DFT results

crystal & space group & system & functional & band gap of the bands used, in HSE06 [eV] \\
\hline
KTl3Te2SeS & P21 & temperature: 300, bands: hse06, carriers: electrons, doping: 19 & r2SCAN's bands fitted to HSE06's (without spin-orbit coupling) & 1.26 \\
magnesium boride (MgB4) & Pnma & temperature: 300, bands: hse06, carriers: electrons, doping: 19 & r2SCAN's bands fitted to HSE06's (without spin-orbit coupling) & 0.66 \\
rubidium lithium antimonide (Rb2LiSb) & P6_3/mmc & temperature: 600, bands: hse06, carriers: holes, doping: 19 & r2SCAN's bands fitted to HSE06's (without spin-orbit coupling) & 1.27 \\
wurtzite AlAs & P63mc & temperature: 300, bands: hse06, carriers: holes, doping: 19 & r2SCAN's bands fitted to HSE06's (without spin-orbit coupling) & 2.40 \\